Calculated properties

Crystal & Method & Remark & Defect formation energy at the boundary minus that of the same defect in bulk NiSi [eV] \\
\hline
diffusion of the pair of substitutional Mo and a vacancy on Ni sites along the (110) twin boundary in MnP-type NiSi & PBEsol & not checked against measurements & -0.89 \\